Relaxed structures from a DFT study of a regular O atom near the interface of nitrided SiO2 on the polar faces of 4H-SiC

They can include metastable forms and reference structures, such as a clean host or a free molecule. Learned potentials proposed many of the starting structures, and made any amorphous part.

A reaction's end (C83H4N13O62Si122, charge +1), relaxed in r2SCAN:
284
Lattice="11.0972 0 0 -0.4268 11.089 0 -0.4669 -0.38 26.8402" pbc="T T T"
C 7.974 0.689 0.543
H 5.752 7.086 0.49
C 6.549 6.269 0.555
C 2.015 2.057 0.71
C 3.234 7.298 0.702
C 0.18 7.944 0.682
C 10.132 2.929 0.786
N 4.985 1.401 0.925
C 1.22 5.055 0.862
N 8.351 8.78 0.875
N 5.353 9.634 0.884
N 2.419 10.264 0.948
N 10.526 10.97 0.896
N 7.106 3.558 0.973
N 4.179 4.286 0.962
N 9.284 5.798 1
Si 9.717 1.134 1.309
Si 10.027 9.294 1.296
Si 7.101 10.02 1.266
Si 1.546 0.339 1.369
Si 6.679 1.878 1.359
Si 3.73 2.597 1.365
Si 0.758 3.328 1.424
Si 8.79 4.11 1.43
Si 5.843 4.697 1.417
Si 2.933 5.506 1.44
Si 8.105 7.056 1.373
Si 4.762 8.105 1.421
Si 1.931 8.58 1.354
Si 4.083 10.832 1.379
Si -0.145 6.239 1.47
C 9.668 1.137 3.212
C 6.694 1.854 3.246
C 7.958 7.053 3.245
C 4.972 7.792 3.213
C 1.969 8.509 3.241
C 10.105 9.242 3.205
C 7.111 10.035 3.182
C 1.556 0.387 3.255
C 3.694 2.602 3.258
C 0.733 3.338 3.29
C 8.822 4.086 3.293
C 5.845 4.837 3.275
C 2.868 5.571 3.295
C -0.128 6.29 3.317
C 4.114 10.754 3.259
Si 6.258 0.148 3.891
Si 3.26 0.888 3.908
Si 0.281 1.613 3.893
Si 8.393 2.354 3.895
Si 5.41 3.091 3.9
Si 2.435 3.833 3.921
Si 10.536 4.563 3.927
Si 7.548 5.326 3.913
Si 4.565 6.054 3.905
Si 1.574 6.792 3.921
Si 9.677 7.54 3.901
Si 6.703 8.309 3.859
Si 3.665 9.045 3.902
Si 0.694 9.752 3.887
Si 8.824 10.495 3.851
C 6.262 0.141 5.783
C 3.274 0.882 5.793
C 0.286 1.614 5.779
C 8.399 2.355 5.782
C 5.42 3.101 5.783
C 2.435 3.841 5.798
C 10.537 4.573 5.8
C 7.546 5.328 5.79
C 4.571 6.069 5.783
C 1.576 6.797 5.801
C 9.673 7.54 5.784
C 6.685 8.285 5.758
C 3.697 9.012 5.785
C 0.711 9.743 5.776
C 8.822 10.485 5.751
Si 1.565 0.378 6.408
Si 9.677 1.115 6.399
Si 6.696 1.866 6.42
Si 3.715 2.609 6.418
Si 0.723 3.341 6.415
Si 8.822 4.088 6.409
Si 5.843 4.829 6.423
Si 2.865 5.568 6.421
Si -0.141 6.307 6.414
Si 7.968 7.051 6.418
Si 4.986 7.787 6.42
Si 1.989 8.518 6.434
Si 10.102 9.262 6.415
Si 7.117 10.003 6.41
Si 4.128 10.742 6.425
C 1.574 0.371 8.282
C 9.68 1.109 8.273
C 6.697 1.868 8.304
C 3.724 2.61 8.291
C 0.727 3.343 8.289
C 8.818 4.094 8.277
C 5.84 4.827 8.306
C 2.871 5.569 8.293
C -0.142 6.315 8.286
C 7.972 7.049 8.306
C 4.985 7.783 8.306
C 1.996 8.518 8.323
C 10.109 9.264 8.304
C 7.118 9.998 8.298
C 4.13 10.733 8.313
Si -0.126 -0.1 8.94
Si 7.978 0.634 8.938
Si 4.989 1.374 8.945
Si 2.026 2.085 8.894
Si 10.085 2.843 8.872
Si 7.123 3.598 8.94
Si 1.155 5.101 8.895
Si 9.259 5.81 8.937
Si 6.265 6.551 8.948
Si 8.403 8.777 8.944
Si 4.137 4.333 8.953
Si 3.28 7.285 8.961
Si 0.282 8.027 8.957
Si 5.412 9.501 8.95
Si 2.42 10.242 8.961
C 10.081 2.841 10.718
C -0.115 -0.092 10.841
C 7.982 0.638 10.832
C 4.987 1.372 10.836
C 2.039 2.074 10.751
C 7.133 3.603 10.831
C 1.16 5.112 10.753
C 9.266 5.806 10.836
C 6.271 6.55 10.84
C 8.409 8.784 10.834
C 5.409 9.489 10.847
C 4.142 4.334 10.858
C 3.275 7.276 10.864
C 0.274 8.023 10.862
C 2.418 10.236 10.867
Si 0.727 3.34 11.16
Si 9.704 1.149 11.444
Si 6.695 1.878 11.449
Si 8.861 4.069 11.446
Si 7.986 7.053 11.445
Si 1.584 0.401 11.509
Si 3.699 2.606 11.47
Si 5.861 4.827 11.487
Si 2.841 5.546 11.497
Si -0.125 6.282 11.497
Si 4.982 7.756 11.5
Si 1.98 8.502 11.494
Si 10.113 9.286 11.484
Si 7.115 10.004 11.462
Si 4.136 10.732 11.469
C 0.732 3.334 12.883
C 9.723 1.175 13.341
C 6.682 1.888 13.316
C 7.997 7.063 13.309
C 7.109 10.013 13.347
C 3.686 2.616 13.377
C 8.899 4.054 13.363
C 5.904 4.837 13.4
C 2.824 5.508 13.433
C -0.128 6.259 13.449
C 4.967 7.727 13.419
C 1.967 8.492 13.375
C 10.111 9.318 13.391
C 4.136 10.719 13.355
C 1.59 0.422 13.497
Si 0.356 1.844 13.908
Si 8.404 2.363 13.937
Si 2.211 3.741 13.899
Si -0.376 4.388 13.911
Si 7.663 5.336 13.935
Si 3.684 8.99 13.933
Si 6.255 0.164 13.955
Si 3.332 0.893 14.014
Si 5.421 3.132 13.998
Si 9.677 7.589 13.967
Si 6.697 8.268 13.98
Si 8.803 10.558 13.954
Si 4.551 5.968 14.065
Si 1.569 6.741 14.089
Si 0.718 9.75 14.078
C 0.733 3.304 15.205
O 7.967 5.457 15.548
H 6.709 8.26 15.461
O 3.637 0.971 15.638
O 8.388 2.193 15.576
O 3.495 8.956 15.556
O 8.556 10.739 15.59
N 6.303 0.41 15.7
O 4.553 5.682 15.706
N 9.514 7.782 15.68
N 5.375 3.104 15.759
N 0.743 9.438 15.825
N 1.647 6.81 15.866
Si 7.925 0.754 16.206
Si 5.057 1.464 16.301
H 0.718 3.278 16.293
Si 2.144 8.454 16.301
Si 9.006 6.322 16.441
Si 5.016 4.497 16.741
O 10.38 5.45 16.708
Si -0.61 8.782 16.709
Si 0.634 6.264 17.182
O 6.137 5.169 17.715
O 0.048 7.69 17.733
O 7.928 0.86 17.787
O 3.925 3.931 17.845
O 8.248 6.767 17.767
O 2.608 8.451 17.827
O 9.779 9.7 17.839
O 4.903 1.509 17.918
Si 6.898 6.336 18.529
O 1.208 5.665 18.601
O 5.986 7.664 18.707
Si 4.015 2.592 18.767
O 0.312 0.647 18.864
O 2.537 2.003 19.037
Si 10.036 10.465 19.235
Si 7.649 0.377 19.294
O 6.056 10.332 19.35
Si 2.498 8.862 19.369
O 2.114 10.431 19.415
Si 1.748 0.74 19.616
O 9.03 -0.247 19.813
Si 5.563 8.826 19.753
O 7.468 5.779 19.932
Si 0.728 6.376 20.019
O 3.975 8.764 20.006
O 10.191 6.187 20.094
O 1.462 7.841 20.098
O 7.446 1.728 20.158
O 4.692 2.814 20.212
O -0.357 9.782 20.571
Si 8.85 5.51 20.731
O 8.962 3.887 20.896
O 1.43 0.835 21.22
O 6.249 8.429 21.16
Si 7.961 2.695 21.362
O 1.245 5.67 21.396
Si 5.169 2.58 21.73
Si 0.227 10.627 21.849
O 6.585 3.344 21.95
O 5.465 1.029 22.13
O 8.644 6.183 22.181
O 7.586 10.437 22.172
O 8.714 1.823 22.512
Si 6.621 9.199 22.511
O 4.001 3.057 22.733
O 10.542 -0.028 22.808
O 1.281 9.849 22.818
Si 8.995 0.308 23.011
Si 1.364 5.777 22.995
O 5.318 9.774 23.276
Si 7.774 6.621 23.439
Si 5.291 0.214 23.516
O 1.864 4.348 23.536
O 6.418 5.722 23.542
O 2.475 6.865 23.47
O 7.375 8.172 23.466
O 3.728 0.22 23.846
O -0.012 6.149 23.754
Si 3.204 3.604 24.009
Si 2.073 10.324 24.154
O 8.632 0.002 24.583
O 4.248 4.611 24.747
O 6.139 0.859 24.766
Si 5.381 5.748 24.76
O 8.663 6.493 24.767
Si 3.08 7.496 24.816
O 4.679 7.214 24.877
O 2.685 9.041 24.919
O 1.543 0.086 25.142
O 2.652 2.503 25.062
Si 10.157 6.037 25.073
O -0.054 2.113 25.198
O 8.268 2.365 25.347
O 10.023 4.45 25.442
Si 7.599 0.861 25.498
Si 1.428 1.617 25.666
Si 9.744 2.895 25.8
O 6.35 5.578 26.07
O 2.506 6.732 26.149
O -0.301 7.146 26.122
H 0.797 4.679 26.612

A reaction's end (C83H4N13O62Si122, charge +1), relaxed in r2SCAN:
284
Lattice="11.0972 0 0 -0.4268 11.089 0 -0.4669 -0.38 26.8402" pbc="T T T"
C 7.977 0.698 0.541
C 6.084 6.418 0.642
C 2.004 2.047 0.711
C 3.247 7.286 0.689
C 0.201 7.952 0.686
C 10.113 2.945 0.792
N 4.99 1.366 0.923
C 1.211 5.045 0.856
N 8.406 8.819 0.884
N 5.4 9.56 0.862
N 2.442 10.248 0.944
N 10.546 10.99 0.894
N 7.07 3.604 0.958
N 4.122 4.23 0.962
N 9.284 5.837 1.008
Si 9.717 1.144 1.31
Si 6.668 1.888 1.348
Si 4.962 7.875 1.281
Si 1.983 8.557 1.34
Si 10.092 9.333 1.302
Si 7.088 10.027 1.264
Si 1.576 0.33 1.366
Si 3.717 2.549 1.369
Si 0.751 3.323 1.426
Si 8.763 4.125 1.434
Si 5.741 4.677 1.418
Si 2.922 5.504 1.429
H 6.961 6.391 1.357
Si 4.127 10.757 1.365
Si -0.107 6.246 1.474
Si 8.361 7.204 1.511
C 9.683 1.136 3.211
C 6.708 1.855 3.237
C 5.001 7.766 3.187
C 1.997 8.495 3.233
C 10.139 9.246 3.212
C 7.132 10.031 3.181
C 4.143 10.729 3.249
C 1.58 0.379 3.252
C 3.707 2.582 3.261
C 0.743 3.332 3.289
C 8.83 4.091 3.291
C 5.85 4.83 3.274
C 2.882 5.558 3.291
C -0.105 6.287 3.321
C 8.008 7.072 3.298
Si 6.274 0.141 3.884
Si 3.287 0.864 3.904
Si 0.301 1.604 3.892
Si 8.405 2.35 3.892
Si 5.422 3.082 3.901
Si 2.451 3.822 3.919
Si 10.551 4.558 3.928
Si 7.557 5.318 3.917
Si 4.58 6.059 3.904
Si 1.604 6.785 3.921
Si 9.735 7.55 3.943
Si 6.699 8.31 3.864
Si 3.714 9.006 3.872
Si 0.735 9.744 3.887
Si 8.842 10.493 3.854
C 6.279 0.137 5.779
C 3.293 0.87 5.79
C 0.302 1.606 5.778
C 8.413 2.352 5.779
C 5.434 3.094 5.784
C 2.448 3.832 5.796
C 10.55 4.569 5.8
C 7.557 5.326 5.791
C 4.583 6.061 5.786
C 1.593 6.789 5.802
C 9.697 7.539 5.807
C 6.698 8.282 5.763
C 3.716 9.001 5.772
C 0.732 9.736 5.777
C 8.839 10.479 5.753
Si 1.584 0.371 6.408
Si 9.692 1.111 6.399
Si 6.709 1.86 6.42
Si 3.729 2.599 6.417
Si 0.738 3.333 6.415
Si 8.835 4.084 6.409
Si 5.852 4.823 6.424
Si 2.88 5.56 6.422
Si -0.119 6.299 6.424
Si 7.98 7.05 6.423
Si 4.997 7.781 6.421
Si 2.013 8.512 6.431
Si 10.124 9.264 6.424
Si 7.131 9.999 6.41
Si 4.144 10.728 6.419
C 1.587 0.366 8.282
C 9.692 1.105 8.273
C 6.708 1.863 8.304
C 3.736 2.603 8.29
C 0.738 3.337 8.289
C 8.829 4.09 8.277
C 5.851 4.821 8.307
C 2.882 5.562 8.295
C -0.129 6.308 8.291
C 7.984 7.045 8.309
C 4.996 7.777 8.307
C 2.01 8.511 8.322
C 10.122 9.262 8.309
C 7.13 9.994 8.299
C 4.143 10.726 8.31
Si -0.114 -0.103 8.943
Si 7.989 0.629 8.939
Si 5 1.366 8.944
Si 2.037 2.08 8.895
Si 10.095 2.839 8.872
Si 7.133 3.593 8.94
Si 1.168 5.094 8.899
Si 9.27 5.805 8.939
Si 6.275 6.546 8.949
Si 8.415 8.773 8.945
Si 4.148 4.326 8.954
Si 3.292 7.279 8.963
Si 0.296 8.023 8.96
Si 5.423 9.495 8.951
Si 2.433 10.236 8.961
C 10.088 2.837 10.719
C -0.107 -0.095 10.844
C 7.99 0.634 10.833
C 4.995 1.367 10.836
C 2.047 2.07 10.752
C 7.141 3.598 10.831
C 1.168 5.107 10.756
C 9.274 5.802 10.837
C 6.277 6.545 10.841
C 8.417 8.78 10.835
C 5.417 9.485 10.848
C 4.15 4.329 10.858
C 3.283 7.271 10.866
C 0.282 8.019 10.864
C 2.426 10.231 10.869
Si 0.734 3.335 11.162
Si 9.711 1.145 11.446
Si 6.702 1.873 11.449
Si 8.868 4.065 11.447
Si 7.992 7.048 11.446
Si 1.592 0.396 11.512
Si 3.707 2.601 11.471
Si 5.868 4.822 11.486
Si 2.848 5.541 11.499
Si -0.118 6.277 11.498
Si 4.989 7.752 11.502
Si 1.987 8.497 11.497
Si 10.121 9.282 11.485
Si 7.122 10 11.463
Si 4.143 10.727 11.471
C 0.736 3.329 12.885
C 9.728 1.172 13.342
C 6.687 1.885 13.316
C 8 7.059 13.308
C 7.113 10.01 13.348
C 3.691 2.612 13.378
C 8.903 4.052 13.364
C 5.906 4.833 13.398
C 2.828 5.504 13.434
C -0.126 6.254 13.45
C 4.971 7.724 13.421
C 1.97 8.487 13.379
C 10.114 9.313 13.393
C 4.14 10.714 13.359
C 1.594 0.417 13.5
Si 0.361 1.84 13.911
Si 8.408 2.36 13.936
Si 2.216 3.737 13.901
Si -0.372 4.384 13.913
Si 7.664 5.332 13.934
Si 3.686 8.985 13.939
Si 6.258 0.161 13.957
Si 3.336 0.889 14.017
Si 5.425 3.129 13.999
Si 9.678 7.585 13.967
Si 6.701 8.265 13.982
Si 8.807 10.555 13.956
Si 4.554 5.965 14.064
Si 1.57 6.735 14.092
Si 0.72 9.745 14.081
C 0.738 3.301 15.207
O 7.951 5.455 15.549
H 6.712 8.258 15.462
O 3.641 0.97 15.641
O 8.391 2.193 15.576
O 3.49 8.948 15.562
O 8.557 10.74 15.591
N 6.304 0.411 15.7
O 4.555 5.684 15.704
N 9.504 7.779 15.678
N 5.378 3.105 15.759
N 0.737 9.432 15.829
N 1.638 6.801 15.87
Si 7.926 0.756 16.206
Si 5.06 1.466 16.304
H 0.723 3.275 16.296
Si 2.136 8.443 16.305
Si 8.989 6.321 16.441
Si 5.013 4.498 16.74
O 10.364 5.446 16.701
Si -0.623 8.779 16.709
Si 0.615 6.258 17.182
O 6.125 5.17 17.723
O 0.033 7.686 17.733
O 7.919 0.869 17.785
O 3.912 3.933 17.834
O 8.233 6.765 17.769
O 2.594 8.428 17.832
O 9.752 9.689 17.837
O 4.907 1.519 17.921
Si 6.877 6.348 18.531
O 1.164 5.655 18.608
O 5.963 7.677 18.693
O 0.285 0.645 18.833
Si 3.995 2.594 18.757
O 2.516 1.991 18.984
Si 10.008 10.47 19.224
Si 7.623 0.387 19.289
O 6.03 10.341 19.341
Si 2.473 8.853 19.371
O 2.08 10.421 19.396
Si 1.724 0.739 19.58
Si 5.538 8.834 19.745
O 9.006 -0.235 19.808
O 7.431 5.811 19.947
Si 0.684 6.375 20.021
O 3.951 8.77 20.007
O 10.143 6.216 20.116
O 1.437 7.831 20.104
O 7.409 1.736 20.153
O 4.631 2.821 20.22
O -0.381 9.797 20.562
Si 8.806 5.525 20.752
O 8.925 3.899 20.887
O 6.23 8.436 21.149
O 1.409 0.859 21.183
Si 7.918 2.711 21.353
O 1.186 5.639 21.388
Si 5.125 2.614 21.737
Si 0.203 10.661 21.826
O 6.545 3.376 21.928
O 5.419 1.066 22.149
O 8.583 6.16 22.219
O 7.575 10.431 22.17
O 8.656 1.837 22.51
Si 6.591 9.205 22.504
O 3.976 3.116 22.75
O 10.52 0.023 22.781
O 1.256 9.891 22.798
Si 8.968 0.324 22.998
Si 1.287 5.775 22.986
O 5.289 9.8 23.25
O 2.34 6.917 23.435
Si 5.263 0.231 23.523
Si 7.735 6.624 23.485
O 7.319 8.17 23.471
O 1.822 4.372 23.561
O 6.41 5.7 23.663
O -0.1 6.127 23.736
O 3.705 0.224 23.878
Si 3.174 3.648 24.031
Si 2.024 10.35 24.151
O 8.623 0.013 24.575
O 4.578 7.307 24.683
O 6.126 0.86 24.772
O 4.199 4.663 24.784
Si 5.281 5.852 24.784
O 8.628 6.541 24.816
Si 2.978 7.521 24.778
O 2.563 9.054 24.938
O 1.49 0.119 25.125
O 2.637 2.527 25.07
Si 10.119 6.052 25.087
O -0.067 2.159 25.207
O 8.249 2.373 25.351
Si 7.588 0.864 25.494
O 9.966 4.474 25.471
Si 1.41 1.642 25.668
Si 9.719 2.91 25.808
O 2.521 6.694 26.113
O -0.295 7.146 26.126
O 6.096 5.868 26.203
H 0.789 4.679 26.606

A reaction's end (C83H4N13O62Si122, charge +1), relaxed in r2SCAN:
284
Lattice="11.0972 0 0 -0.4268 11.089 0 -0.4669 -0.38 26.8402" pbc="T T T"
C 7.998 0.708 0.539
C 6.43 6.807 0.629
C 2.013 2.054 0.71
C 3.299 7.293 0.677
C 0.217 7.958 0.682
C 10.131 2.955 0.792
N 4.998 1.38 0.926
C 1.226 5.063 0.857
N 8.422 8.848 0.877
N 5.407 9.638 0.855
N 2.451 10.256 0.945
N 10.556 10.993 0.898
N 7.095 3.572 0.97
N 4.169 4.243 0.974
N 9.258 5.839 0.995
Si 5.004 7.966 1.245
Si 9.738 1.149 1.311
Si 1.997 8.558 1.336
Si 10.081 9.322 1.301
Si 7.123 10.04 1.256
Si 1.576 0.329 1.367
Si 6.688 1.845 1.356
Si 3.718 2.54 1.371
Si 0.765 3.338 1.426
Si 8.8 4.149 1.438
Si 2.938 5.53 1.434
H 6.082 6.063 1.436
Si 8.137 7.161 1.383
Si 4.127 10.778 1.372
Si -0.141 6.258 1.463
Si 5.761 4.46 1.553
C 9.686 1.137 3.211
C 6.71 1.843 3.245
C 5.003 7.775 3.164
C 1.996 8.496 3.229
C 10.134 9.243 3.21
C 7.135 10.03 3.179
C 1.578 0.376 3.254
C 3.705 2.577 3.264
C 0.747 3.334 3.29
C 8.832 4.087 3.293
C 5.85 4.799 3.33
C 2.884 5.56 3.291
C -0.116 6.287 3.311
C 7.98 7.06 3.25
C 4.141 10.732 3.254
Si 6.278 0.127 3.89
Si 3.28 0.857 3.909
Si 0.302 1.604 3.892
Si 8.411 2.348 3.896
Si 5.415 3.04 3.938
Si 2.45 3.824 3.922
Si 10.553 4.562 3.926
Si 7.573 5.328 3.92
Si 4.574 6.07 3.904
Si 1.591 6.788 3.913
Si 9.697 7.541 3.906
Si 6.704 8.301 3.853
Si 3.711 9.004 3.866
Si 0.726 9.738 3.884
Si 8.844 10.489 3.851
C 6.278 0.133 5.783
C 3.29 0.868 5.794
C 0.302 1.606 5.778
C 8.412 2.35 5.782
C 5.431 3.084 5.804
C 2.45 3.832 5.798
C 10.55 4.567 5.799
C 7.558 5.324 5.793
C 4.584 6.063 5.784
C 1.59 6.788 5.796
C 9.689 7.535 5.787
C 6.698 8.28 5.759
C 3.715 8.999 5.769
C 0.73 9.733 5.775
C 8.839 10.479 5.752
Si 1.581 0.367 6.409
Si 9.692 1.108 6.4
Si 6.713 1.851 6.429
Si 3.722 2.594 6.426
Si 0.736 3.333 6.415
Si 8.835 4.082 6.411
Si 5.854 4.824 6.425
Si 2.877 5.562 6.42
Si -0.127 6.302 6.415
Si 7.981 7.05 6.42
Si 4.999 7.783 6.42
Si 2.01 8.51 6.427
Si 10.12 9.257 6.415
Si 7.132 9.995 6.41
Si 4.143 10.724 6.421
C 1.585 0.364 8.283
C 9.691 1.103 8.274
C 6.708 1.86 8.31
C 3.733 2.601 8.296
C 0.738 3.336 8.29
C 8.828 4.088 8.278
C 5.85 4.821 8.307
C 2.881 5.562 8.293
C -0.131 6.308 8.286
C 7.983 7.044 8.308
C 4.995 7.776 8.307
C 2.009 8.51 8.32
C 10.121 9.259 8.305
C 7.129 9.992 8.3
C 4.141 10.724 8.312
Si -0.116 -0.107 8.942
Si 7.989 0.626 8.941
Si 4.999 1.364 8.947
Si 2.034 2.078 8.897
Si 10.095 2.837 8.873
Si 7.133 3.592 8.942
Si 1.165 5.095 8.896
Si 9.27 5.804 8.937
Si 6.274 6.546 8.949
Si 8.414 8.771 8.945
Si 4.146 4.326 8.955
Si 3.29 7.279 8.962
Si 0.294 8.021 8.957
Si 5.423 9.493 8.952
Si 2.431 10.234 8.962
C 10.087 2.836 10.72
C -0.108 -0.097 10.844
C 7.99 0.632 10.835
C 4.994 1.365 10.838
C 2.045 2.068 10.755
C 7.139 3.597 10.833
C 1.167 5.107 10.755
C 9.273 5.801 10.836
C 6.277 6.545 10.841
C 8.416 8.779 10.836
C 5.416 9.484 10.849
C 4.149 4.328 10.859
C 3.282 7.271 10.865
C 0.281 8.018 10.863
C 2.425 10.229 10.869
Si 0.733 3.335 11.163
Si 9.711 1.144 11.447
Si 8.867 4.065 11.448
Si 7.991 7.048 11.446
Si 1.591 0.395 11.513
Si 6.702 1.872 11.451
Si 3.706 2.6 11.472
Si 5.867 4.822 11.487
Si 2.846 5.541 11.499
Si -0.119 6.277 11.498
Si 4.988 7.752 11.502
Si 1.986 8.496 11.497
Si 10.12 9.281 11.485
Si 7.121 9.999 11.464
Si 4.142 10.726 11.472
C 0.735 3.33 12.886
C 9.727 1.172 13.343
C 6.686 1.885 13.318
C 7.999 7.059 13.309
C 7.112 10.009 13.35
C 3.69 2.611 13.379
C 8.902 4.052 13.366
C 5.905 4.833 13.399
C 2.827 5.504 13.435
C 4.97 7.724 13.421
C 1.969 8.487 13.38
C 10.114 9.313 13.393
C 4.139 10.713 13.361
C 1.593 0.417 13.501
C -0.127 6.254 13.45
Si 0.36 1.84 13.911
Si 8.408 2.36 13.937
Si 2.214 3.737 13.902
Si -0.373 4.384 13.914
Si 7.663 5.332 13.935
Si 3.685 8.985 13.94
Si 6.257 0.161 13.958
Si 3.336 0.888 14.018
Si 5.424 3.129 14
Si 9.677 7.585 13.968
Si 6.7 8.264 13.982
Si 8.806 10.554 13.956
Si 4.553 5.965 14.064
Si 1.569 6.734 14.093
Si 0.719 9.745 14.082
C 0.736 3.301 15.208
H 6.711 8.257 15.463
O 3.641 0.97 15.643
O 8.392 2.193 15.577
O 7.95 5.457 15.55
O 3.489 8.946 15.563
O 8.557 10.739 15.592
N 6.304 0.411 15.701
O 4.555 5.685 15.705
N 9.504 7.78 15.68
N 5.378 3.106 15.761
N 0.737 9.432 15.83
N 1.635 6.8 15.871
Si 7.926 0.755 16.206
Si 5.06 1.467 16.305
H 0.721 3.275 16.297
Si 2.136 8.442 16.306
Si 8.987 6.324 16.443
Si 5.014 4.499 16.741
O 10.36 5.448 16.706
Si -0.623 8.781 16.711
Si 0.612 6.26 17.185
O 6.126 5.173 17.724
O 0.031 7.688 17.735
O 7.92 0.867 17.786
O 3.914 3.936 17.837
O 8.229 6.771 17.77
O 2.596 8.424 17.833
O 9.755 9.694 17.838
O 4.909 1.521 17.922
Si 6.876 6.351 18.534
O 1.159 5.658 18.613
O 5.958 7.677 18.701
O 0.28 0.655 18.837
Si 3.996 2.595 18.758
O 2.515 1.994 18.977
Si 10.007 10.475 19.226
Si 7.621 0.385 19.288
O 6.028 10.341 19.342
Si 2.469 8.857 19.369
O 2.075 10.424 19.383
Si 1.722 0.744 19.575
O 9.003 -0.237 19.809
Si 5.534 8.836 19.75
O 7.432 5.813 19.948
Si 0.682 6.38 20.025
O 3.946 8.776 20.011
O 10.141 6.22 20.131
O 1.431 7.839 20.104
O 7.404 1.735 20.151
O 4.627 2.817 20.223
O -0.38 9.805 20.564
Si 8.803 5.521 20.756
O 8.926 3.894 20.878
O 1.418 0.864 21.179
O 6.223 8.441 21.156
Si 7.917 2.71 21.349
O 1.195 5.649 21.389
Si 5.126 2.618 21.739
Si 0.21 10.669 21.826
O 6.546 3.382 21.923
O 5.427 1.073 22.156
O 8.566 6.134 22.23
O 7.595 10.415 22.177
O 8.651 1.834 22.506
Si 6.597 9.201 22.512
O 10.531 0.037 22.783
O 3.979 3.123 22.753
O 1.265 9.899 22.795
Si 8.976 0.325 22.999
Si 1.293 5.784 22.986
O 5.303 9.809 23.264
O 2.366 6.91 23.438
Si 5.273 0.24 23.532
Si 7.723 6.607 23.496
O 7.311 8.154 23.475
O 1.815 4.374 23.559
O 6.393 5.693 23.691
O -0.093 6.152 23.73
O 3.715 0.23 23.884
Si 3.17 3.655 24.029
Si 2.032 10.357 24.15
O 8.632 0.024 24.576
O 4.589 7.319 24.74
O 6.135 0.874 24.779
O 4.182 4.673 24.789
Si 5.272 5.853 24.821
O 8.625 6.528 24.822
Si 2.984 7.527 24.784
O 2.57 9.059 24.932
O 1.498 0.122 25.126
O 2.64 2.532 25.071
Si 10.127 6.063 25.084
O -0.063 2.154 25.205
O 8.258 2.387 25.356
Si 7.6 0.878 25.495
O 9.996 4.478 25.457
Si 1.415 1.644 25.666
Si 9.733 2.922 25.807
O 2.504 6.709 26.116
O -0.292 7.158 26.116
O 6.07 5.809 26.247
H 0.801 4.688 26.606
